Computed values

tetragonal Co3 Mn3 Pt2 (No. 99), (001) biaxial strain, ε = +2%
functional: DFT-r2SCAN
remark: not the ground state
calculated band gap: 0.00 eV